Task: estimate the r2SCAN with spin–orbit coupling result for K<sub>3</sub>Na<sub>2</sub>LiTeO<sub>6</sub> (Cc).
Answer: valence-band spin splitting 1 meV and spin-orbit-induced spin splitting in the conduction band 0.00 meV

Q: What does r2SCAN with spin–orbit coupling give for C<sub>2</sub>H<sub>8</sub>I<sub>2</sub>N<sub>4</sub>S<sub>2</sub> (C2/c)?
A: The valence-band spin splitting is 0.00 meV, the valence-band spin-splitting coefficient α is 0.00 eV Å, the spin-orbit-induced spin splitting in the conduction band is 0.00 meV and the spin-splitting strength α in the conduction band is 0.00 eV Å.

Task: estimate the r2SCAN with spin–orbit coupling result for Rb3CaZn2F9 (P-3m1).
Answer: valence-band spin splitting 0.00 meV, valence-band spin-splitting coefficient α 0.00 eV Å, spin-orbit-induced spin splitting in the conduction band 0.00 meV and spin-splitting strength α in the conduction band 0.00 eV Å

Task: estimate the r2SCAN with spin–orbit coupling result for Al<sub>2</sub>Te<sub>2</sub>Se (Imm2).
Answer: valence-band spin splitting 8 meV, valence-band spin-splitting coefficient α 0.37 eV Å and spin-orbit-induced spin splitting in the conduction band 0.00 meV

Task: estimate the r2SCAN with spin–orbit coupling result for KScS<sub>2</sub> (R-3m).
Answer: valence-band spin splitting 0.00 meV, valence-band spin-splitting coefficient α 0.00 eV Å, spin-orbit-induced spin splitting in the conduction band 0.00 meV and spin-splitting strength α in the conduction band 0.00 eV Å

Task: estimate the r2SCAN with spin–orbit coupling result for CaLaON (Pbcm).
Answer: valence-band spin splitting 0.00 meV, valence-band spin-splitting coefficient α 0.00 eV Å, spin-orbit-induced spin splitting in the conduction band 0.00 meV and spin-splitting strength α in the conduction band 0.00 eV Å

Task: estimate the r2SCAN with spin–orbit coupling result for AlOBr (Pca21).
Answer: valence-band spin splitting 0.00 meV, valence-band spin-splitting coefficient α 0.05 eV Å and spin-orbit-induced spin splitting in the conduction band 0.00 meV

Task: estimate the r2SCAN with spin–orbit coupling result for BaSr2Sb2 (P-3m1).
Answer: valence-band spin splitting 0.00 meV, valence-band spin-splitting coefficient α 0.00 eV Å, spin-orbit-induced spin splitting in the conduction band 0.00 meV and spin-splitting strength α in the conduction band 0.00 eV Å

Task: estimate the r2SCAN with spin–orbit coupling result for In<sub>2</sub>TiO<sub>5</sub> (Cmcm).
Answer: valence-band spin splitting 0.00 meV, valence-band spin-splitting coefficient α 0.00 eV Å, spin-orbit-induced spin splitting in the conduction band 0.00 meV and spin-splitting strength α in the conduction band 0.00 eV Å

Task: estimate the r2SCAN with spin–orbit coupling result for PbTcO4Cl (C2/m).
Answer: valence-band spin splitting 0.00 meV, valence-band spin-splitting coefficient α 0.00 eV Å, spin-orbit-induced spin splitting in the conduction band 0.00 meV and spin-splitting strength α in the conduction band 0.00 eV Å

Task: estimate the r2SCAN with spin–orbit coupling result for RbTlSnBr<sub>4</sub> (I4mm).
Answer: valence-band spin splitting 0.00 meV, spin-orbit-induced spin splitting in the conduction band 10 meV and spin-splitting strength α in the conduction band 0.45 eV Å

Q: What does r2SCAN with spin–orbit coupling give for Sc(OH)2Cl (P21/m)?
A: The valence-band spin splitting is 0.00 meV, the valence-band spin-splitting coefficient α is 0.00 eV Å, the spin-orbit-induced spin splitting in the conduction band is 0.00 meV and the spin-splitting strength α in the conduction band is 0.00 eV Å.

Q: What does r2SCAN with spin–orbit coupling give for BaSbS<sub>2</sub>F (P4/nmm)?
A: The valence-band spin splitting is 0.00 meV, the valence-band spin-splitting coefficient α is 0.00 eV Å, the spin-orbit-induced spin splitting in the conduction band is 0.00 meV and the spin-splitting strength α in the conduction band is 0.00 eV Å.

Task: estimate the r2SCAN with spin–orbit coupling result for Fr<sub>2</sub>SiF<sub>6</sub> (Fm-3m).
Answer: valence-band spin splitting 0.00 meV, valence-band spin-splitting coefficient α 0.00 eV Å, spin-orbit-induced spin splitting in the conduction band 0.00 meV and spin-splitting strength α in the conduction band 0.00 eV Å

Q: What does r2SCAN with spin–orbit coupling give for Ba<sub>3</sub>Al<sub>4</sub>O<sub>9</sub> (P-1)?
A: The valence-band spin splitting is 0.00 meV, the valence-band spin-splitting coefficient α is 0.00 eV Å, the spin-orbit-induced spin splitting in the conduction band is 0.00 meV and the spin-splitting strength α in the conduction band is 0.00 eV Å.

Task: estimate the r2SCAN with spin–orbit coupling result for Rb<sub>2</sub>Li<sub>2</sub>PbO<sub>4</sub> (C2/m).
Answer: valence-band spin splitting 0.00 meV, valence-band spin-splitting coefficient α 0.00 eV Å, spin-orbit-induced spin splitting in the conduction band 0.00 meV and spin-splitting strength α in the conduction band 0.00 eV Å